[ωB97M-V//PBE0-D3(BJ)] gas-phase reaction Ni(PF3)4 → Ni(PF3)3 + PF3 (remark: this method missed its lab check): bond dissociation enthalpy at 298 K = 139.8 kJ/mol, Gibbs energy of reaction at 298 K and 1 bar = 74 kJ/mol, Gibbs energy of reaction at 500 K and 1 bar = 27 kJ/mol, Gibbs energy of reaction at 700 K and 1 bar = -19 kJ/mol
[rev-vdW-DF2] NH3(ads) → NH2(ads) + H(ads) on Rh(111) at a Cl precoverage of 7.0 nm⁻², 1.01 nm² cell: N-H distance in the transition state (breaking bond) = 1.50 Å, magnitude of the transition state's imaginary frequency (rigid slab) = 1032 cm-1, net Bader charge on the adsorbate in the transition state = 0.08 e, zero-point correction to the forward barrier = -0.19 eV